Computed values

According to r2SCAN+rVV10, the reaction In(CH3)3(g) → In(CH3)2* + CH3* (dissociative adsorption; In(CH3)2 goes to the Ge rest atom and CH3 to the Ge adatom) at an adatom and the nearest rest atom (bare Ge and bare Ge) on bare Ge(111)-(2×2) surface with adatoms (A = 1.66 nm² per surface cell) has a R(In-Ge) in the transition-state geometry, new bond of 2.76 angstrom, a R(C-Ge) in the transition-state geometry, new bond of 2.55 angstrom, a d(In–C) at the TS (bond cleaved) of 2.37 angstrom and a lower bound on the imaginary vibrational wavenumber of the transition state of 248 cm⁻¹.